DFT results

Crystal & System & Method & Remark & Shortest bond length N-C [Å] & Longest bond length N-C [Å] & Bond length N-Zr [Å] & Height above the adsorbate-free surface's top heavy atom [Å] \\
\hline
hydroxylated α-cristobalite SiO$_2$(101) (single silanols, 4.9 OH/nm²) & N atom (in C6H17N2OZr; bonded to 2 C and Zr; one of 2 alike) of the adsorbed product of the step O-Zr(NEtMe)3* + H2O → O-Zr(NEtMe)2(OH)* + HNEtMe (earlier: Zr(NEtMe)4 binds at O-H and loses NEtMe as HNEtMe), θ = 0.61 nm⁻² & r2SCAN+rVV10 & the product may have lower forms & 1.44 & 1.46 & 2.03 & 2.6 \\